Computed values

When the reaction SnCl4(g) → SnCl3* + Cl* (dissociative adsorption) at the two atoms of one dimer (bare Ge and bare Ge) on Ge(001)-(2×1) with all other surface sites capped by Cl (2.56 nm² slab cell) is calculated with r²SCAN+rVV10, the Sn-Ge distance at the transition state (a bond that the reaction forms) is 3.45 Å, the Cl-Ge distance at the transition state (a bond that the reaction forms) is 2.40 Å, the Sn-Cl distance at the transition state (a bond that the reaction breaks) is 2.48 Å and the lower bound on the transition state's imaginary frequency is 52 cm-1.